rev-vdW-DF2 gives the band of the umbrella of CH3 bonded to Si (3 modes per cell) at the reacting site after the step O-H* + SiMe3(NMe2) → O-SiMe3* + HNMe2 on hydroxylated monoclinic HfO2(-111) with terminal and bridging OH densities of 2.3 and 2.3 nm⁻² respectively (1.3 nm² supercell) (remark: not checked against measurements; the product may have lower forms) an IIR per cell (E ⊥ surface) of 11 km/mol.
rev-vdW-DF2//r²SCAN+rVV10 predicts that the reaction SiCl2(g) → SiCl2* (addition to dangling bonds; the Si atom bridges the two sites) at two neighbouring rebonded atoms at a step's foot (bare Si and bare Si) on otherwise H-terminated Si(001)-(2×1) with rebonded SB steps (surface cell area 4.73 nm²) (remark: not checked against measurements; one of the step's bonds has already formed) has an E_ads before reaction (negative = bound) of -1.64 eV.
ωB97M-V/SMD//B3LYP-D4 predicts that Si-C bond breaking by acid hydrolysis (H3O⁺, aqueous) in the Si(OSiH3)(OH)2-CH3 cluster model of a low-dielectric-constant organosilicate (microsolvated by 3 additional H2O, c(etchant) = 1 mol/L, dissociative path) (remark: this method missed its lab check; probably too high, as the hydronium must stay beside the bond) has an electronic energy of the pre-reaction complex with respect to the separated reactants of -40.0 kJ mol⁻¹, an electronic energy of the first transition state relative to the separated reactants (Si-C breaks and H transfer) of 118.2 kJ/mol, an electronic energy of the intermediate relative to the separated reactants (with the bond broken and nothing in its place) of 105.7 kJ/mol and a relative electronic energy of the product complex (separated reactants set to zero) of -104.6 kJ mol⁻¹.
HSE06+rVV10 on r²SCAN+rVV10 geometries predicts that single Hf atom on free-standing graphene with a C monovacancy whose 3 edge atoms are substituted by N (remark: not checked against measurements; assumes that the spin changes freely; leaving the opening costs more) has an out-of-plane migration barrier through the layer from the landing site of 2.13 eV.
ωB97M-V//PBE0-D3(BJ) gives the gas-phase reaction AlH(CH3)I → Al(CH3)I + H (remark: not checked against measurements) a ΔH_298K of reaction of 350.9 kJ mol⁻¹.
LAK on r²SCAN geometries gives an In atom (neighbours O at 2.05, 2.10, 2.12, 2.18 and 2.27 Å; nearest metal Ga at 3.00 Å; 4.24 Å from the defect) at an O vacancy (charge +1; the missing O was bonded to 3 Ga; nearest metals Ga at 1.8 Å, Ga at 2.2 Å, Ga at 2.4 Å, Ga at 3.4 Å and Ga at 3.5 Å) in amorphous indium gallium oxide with an atomic In:Ga ratio of 1:5 (remark: a learned potential made the glass; this form is never the stable one in HSE06) a s-like net spin within the atom's PAW radius of -0.001 electrons, a p-projected spin density integrated over the atomic PAW sphere of -0.001 electrons and a nd↑ − nd↓ in the atom's PAW sphere of 0.000 electrons.
transition-state theory on optB88-vdW//r²SCAN+rVV10 predicts that the reaction O-H* + Ru(chd)(CO)3 → O-Ru(CO)3(chd·H)* (Ru(chd)(CO)3 = tricarbonyl(1,3-cyclohexadiene)ruthenium) at a full inhibitor layer of acetic acid (bound by AcOH + OH* → C2H3O2* + H2O; 0.7 per nm²) on methylated amorphous SiO2 with 2.8 Si-CH3/nm² and 1.4 OH/nm² (model of SiOCH) (in-plane cell area 1.45 nm², pressure of the gas 10 Pa) (remark: not checked against measurements; a higher saddle may lie on the way; an unconfirmed saddle; one patch of a glass that a learned potential made; the product can fall back, so it assumes a further step that takes 1 s; the slab may have a lower form; with estimated vibrations) has a log10 of the site-normalised net rate (s⁻¹) at 150 °C, parallel reactions not considered of -36.5, a log10 of the site-normalised net rate (s⁻¹) at 250 °C, parallel reactions not considered of -32.5 and a log10 of the site-normalised net rate (s⁻¹) at 350 °C, parallel reactions not considered of -29.8.
rev-vdW-DF2//r²SCAN+rVV10 gives the reaction O(surface) + 2 HBr(g) → 2 Br(surface) + H2O(g) on initially bare MgO(100), after replacing 0.7 O per nm² by 2 Br each (surface unit cell of 1.41 nm²) (remark: not checked against measurements) a mean ΔE_rxn from zero up to this coverage of -0.71 eV.
r²SCAN+rVV10 predicts that polar orthorhombic (Pca21) ZrO2 with Ca on 3.12% of the cation sites and compensating vacancies on 1.56% of the O sites (unstressed, one Zr31CaO63 special quasi-random structure, single-domain, long axis labelled 1, positive 3 along the polarization relative to the fluorite parent phase) has a clamped-ion term e33^(0) of 0.61 C m⁻², an e33, ionic part of -2.10 C m⁻² and a clamped-ion elastic modulus C33 of 415 GPa.
r²SCAN+rVV10 on rescaled rev-vdW-DF2 geometries gives one Mg dopant at a first-layer Ru lattice site of the Ru(10-10) slab (remark: the same calculation in rev-vdW-DF2 missed its lab check on pure metals) a ΔE_sub (Mg from Mg(s), Ru to Ru(s)) of -1.20 eV and a segregation energy relative to the equivalent site 4.6 Å below the surface (negative if this site is favored) of -1.87 eV.
PBEsol predicts that randomly placed N vacancies in ditantalum nitride (Ta2N) (P-3m1) (c = 6.1/100 per lattice site, or 18% relative to N sites only) (remark: a cell changed shape, which a film might not allow) has a mass density of 15.9 g cm⁻³ and a relative volume difference from the pristine crystal with the same number of sites (uncertain by 0.5 percentage points or more) of -1.4 %.
r2SCAN gives a Zn atom (bonded to 4 O; 3.95 Å from the defect) at an O vacancy (charge 0; the missing O was bonded to 1 In and 2 Ga; nearest metals Ga at 1.5 Å, Ga at 1.6 Å, In at 2.3 Å, Zn at 3.1 Å and Ga at 3.4 Å) in a-In–Ga–Zn–O with cation ratio In:Ga:Zn = 1:1:2 (remark: such values missed their lab check; a learned potential made the glass) a ⁶⁷Zn C_Q of -25.7 MHz and an EFG tensor asymmetry of 0.33.
CCSD(T)//ωB97X-D3(BJ) gives the gas-phase dissociation SiF → Si + F (remark: not checked against measurements) a bond strength (BDE, 0 K) of 6.04 eV.
detailed balance with unit sticking on r²SCAN+rVV10//rev-vdW-DF2 gives adsorbed HCl on Si-terminated C54-TiSi2(111) (remark: the same calculation in rev-vdW-DF2 missed its lab check on binding energies) a base-10 logarithm of the desorption rate constant in s⁻¹ at 200 °C of 11.9, a base-10 logarithm of the desorption rate constant in s⁻¹ at 300 °C of 12.1 and a base-10 logarithm of the desorption rate constant in s⁻¹ at 400 °C of 12.3.
rev-vdW-DF2 predicts that the CrO2F2 crystal (layered solid with P21/c symmetry and 4 formula units per primitive unit cell) (remark: the volume may be wrong, to judge by measurements; the crystal's bond lengths may be wrong, to judge by measurements) has a mass density of 2.756 g cm⁻³, a lattice parameter along the unique axis of 5.178 Å and a lowest zone-center optical phonon frequency of 17 1/cm.
r²SCAN+rVV10 predicts that antipolar orthorhombic (Pbca) Hf0.5Zr0.5O2 with Ge on 3.12% of the cation sites (stress-free, one quasi-random Zr16Hf15GeO64 cell) has an average Bader charge per Ge atom of 2.48 e, an average Bader charge per Hf atom of 2.73 e, an average Bader charge per Zr atom of 2.69 e and an average Bader charge per O atom of -1.35 e.